DFT results

With transition-state theory on rev-vdW-DF2//r2SCAN+rVV10 (no better than guessing on published processes), we obtain for the initial uptake of tricarbonyl(trimethylenemethane)ruthenium after the inhibitor acetic acid (100 Pa; a full layer wherever it stays) on clean (0001) surface of ruthenium in comparison with amorphous TiO$_2$ bearing 4.1 OH per square nanometer (precursor at 10 Pa) (remark: this method missed its lab check on sticking probabilities; first steps on ideal surfaces, not a film's selectivity; one patch of a glass that a learned potential made; this approach missed its lab check on selectivity; uptake on Ru(0001) is rough; uptake on TiO2 may be too high) a log10 of the uptake rate ratio of Ru(0001) to TiO$_2$ at 150 °C of -9.5, a log10 of the uptake rate ratio of Ru(0001) to TiO$_2$ at 250 °C of -7.8 and a log10 of the uptake rate ratio of Ru(0001) to TiO$_2$ at 350 °C of -6.6.